First-principles data

## orthorhombic calcium bromide (010) with a fcc copper (111) overlayer
r2SCAN+rVV10 results
remark: this method failed a lab check: work of separation
work per unit area to separate the interface into two free surfaces: 0.552 J/m²

## silicon carbide (110) [F-43m] with an orthorhombic ruthenium diboride (001) overlayer
r2SCAN+rVV10 results
remark: this method failed a lab check: work of separation
work per unit area to separate the interface into two free surfaces: 2.71 J/m²

## cubic germanium (110) with an antifluorite magnesium silicide (110) overlayer, fit 3
r2SCAN+rVV10 results
work per unit area to separate the interface into two free surfaces: 1.63 J/m²
shortest distance across the interface: 2.43 Å
interfacial dipole: -0.735 eV

## I41/amd Sn(110) on Pnma TiB(101), fit 3
r2SCAN+rVV10 results
work per unit area to separate the interface into two free surfaces: 3.07 J/m²
shortest distance across the interface: 2.65 Å
work function difference (film minus the substrate): 0.650 eV

## orthorhombic nickel monosilicide (111) with a cubic MgPd (110) overlayer
r2SCAN+rVV10 results
work per unit area to separate the interface into two free surfaces: 2.56 J/m²
shortest distance across the interface: 2.32 Å
work function difference (film minus the substrate): -0.633 eV

## I41/amd Mg2NF(001) on F-43m GaSb(100), fit 2
r2SCAN+rVV10 results
work per unit area to separate the interface into two free surfaces: 1.15 J/m²
shortest distance across the interface: 1.97 Å
interfacial dipole: -1.22 eV

## cubic barium selenide (100) with a rhombohedral strontium cyanamide (01-12) overlayer
r2SCAN+rVV10 results
work per unit area to separate the interface into two free surfaces: 0.470 J/m²
shortest distance across the interface: 2.83 Å
interfacial dipole: -0.292 eV

## Fm-3m Au(111) on P212121 As2O5(110), fit 2
r2SCAN+rVV10 results
remark: this method failed a lab check: work of separation
work per unit area to separate the interface into two free surfaces: 0.912 J/m²

## cubic calcium oxide (100) with a cubic MgAg (100) overlayer
r2SCAN+rVV10 results
remark: this method failed a lab check: work of separation
work per unit area to separate the interface into two free surfaces: 1.47 J/m²

## niobium (110)–orthorhombic perovskite-structured calcium zirconate (001) interface
r2SCAN+rVV10 results
remark: this method failed a lab check: a work of adhesion's change between two substrates
reversible work per unit area to separate the interface into two free surfaces: 2.03 J/m²
metal–substrate work of adhesion W_a (not exceeding 2σ_metal): 2.03 J/m²
Young's contact angle: 100 °

## trigonal magnesium bromide (0001) with a rhombohedral sodium lutetium sulfide (0001) overlayer
r2SCAN+rVV10 results
work per unit area to separate the interface into two free surfaces: 0.248 J/m²
shortest distance across the interface: 3.17 Å
interfacial dipole: -0.228 eV

## tetragonal germanium dioxide (100) with a cubic barium sulfide (100) overlayer
r2SCAN+rVV10 results
work per unit area to separate the interface into two free surfaces: 0.554 J/m²
shortest distance across the interface: 2.78 Å
interfacial dipole: -1.30 eV